DFT results

Task: estimate the DFT-r2SCAN result for Co3Ni2Ga4Ge2 [Immm].
Answer: shear modulus G 64 GPa and Young's modulus 169 GPa